First-principles data

We ran HSE06 on PtF3 (R-3) and found that its theoretical E_gap is 2.45 eV.

When L21 Ir2MnGa is calculated with r2SCAN, the magnitude of ms(Mn) with SOC is 3.76 Bohr magnetons.

When 2H-SiC is calculated with r2SCAN, the C11 is 534 GPa, the C12 is 107 GPa, the C13 is 49.2 GPa, the C33 is 574 GPa and the C44 is 165 GPa.

We ran r2SCAN on CaAgW2O8 (P-1) and found that its bulk elastic modulus is 81 GPa.